gaseous SiH3(OEt), name: ethoxysilane by ωB97X-D3(BJ) → largest H-Si-O angle 111 degrees
gaseous SiH3(OCH2CF3)⁻, doublet, anion of: (2,2,2-trifluoroethoxy)silane by ωB97X-D3(BJ) (remark: the ion is at best metastable) → largest H-Si-O angle 164 degrees